Calculated properties

Interstitial As in bixbyite In2O3 in Ia-3 (charge +3, no free-carrier scattering, 1e20 defects/cm³) was studied in r2SCAN + T-matrix and Boltzmann transport (remark: this method missed its lab check on dopants that give free carriers; the defect's scattering is probably a little low; rough, as an atom is too loosely held to be harmonic), where its lattice thermal conductivity at 200 K equals 6.15 W/(m K), its lattice thermal conductivity at 400 K equals 4.49 W/(m K) and its lattice thermal conductivity at 600 K equals 3.67 W/(m K). Within r2SCAN ΔSCF on r2SCAN+rVV10 geometries, a Ga atom (bonded to Cl) of gaseous gallium monochloride (GaCl) (in the isolated-molecule limit) (remark: its lab check passed, but lacked some of these elements) is found to have a core-level Ga 2p3/2 binding-energy shift (relative to Ga bonded to 3 C in gaseous GaMe3) of 2.24 eV, an initial-state part of the Ga 2p3/2 shift (relative to Ga bonded to 3 C in gaseous GaMe3) of 1.31 eV and a final-state (screening) part of the Ga 2p3/2 shift (relative to Ga bonded to 3 C in gaseous GaMe3) of 0.93 eV.